Calculated properties

- ZnMg2Ca in No. 63: r2SCAN hyperbolic window width 0.00 eV, average imaginary part of the interband relative permittivity (800–2500 nm) 43
- La8P3OSe4 in No. 166: r²SCAN+rVV10 hyperbolic window width 0.00 eV, average imaginary part of the interband relative permittivity (800–2500 nm) 11
- Zn4NiLa5 in No. 123: r2SCAN hyperbolic window width 0.00 eV, average imaginary part of the interband relative permittivity (800–2500 nm) 35
- Al3AuRh2 in No. 123: r2SCAN hyperbolic window width 0.00 eV, average imaginary part of the interband relative permittivity (800–2500 nm) 37